(101) face of α-cristobalite (SiO$_2$) bearing 4.9 single silanol groups per square nanometer, (dimethylamino)trimethylsilane adsorbed, 1.63 nm² supercell by transition-state theory on ωB97M-V//r2SCAN+rVV10 (remark: not checked against measurements) -> Arrhenius E$_a$ for molecular desorption at 250 °C 0.89 eV, log10 of the rate constant for non-dissociative desorption in s⁻¹ at 150 °C 7.5, log10 of the rate constant for non-dissociative desorption in s⁻¹ at 250 °C 9.5, log10 of the rate constant for non-dissociative desorption in s⁻¹ at 350 °C 10.9, log10 of the rate constant for non-dissociative desorption in s⁻¹ at 450 °C 11.8
a-Si$_3$N$_4$ with an areal density of 4.3 per nm² for NH$_2$ and 4.3 per nm² for NH, tricarbonyl(1,3-cyclohexadiene)ruthenium adsorbed on a full inhibitor layer of butanal (bound by butanal → C4H8O*; 0.9 per nm²), 1.16 nm² supercell by transition-state theory on rev-vdW-DF2//r2SCAN+rVV10 (remark: not checked against measurements; one patch of a glass that a learned potential made; the slab has a lower form; with estimated vibrations) -> Arrhenius E$_a$ for molecular desorption at 250 °C 0.59 eV, log10 of the rate constant for non-dissociative desorption in s⁻¹ at 150 °C 11.1, log10 of the rate constant for non-dissociative desorption in s⁻¹ at 250 °C 12.4